Calculated properties

Compound, Symmetry, Theory, Volume per atom [Å3/atom]
La2RhIr, "P21/m, monoclinic", r2SCAN, 23.7
trizinc diantimonide, "P-421m, tetragonal", r2SCAN, 23.3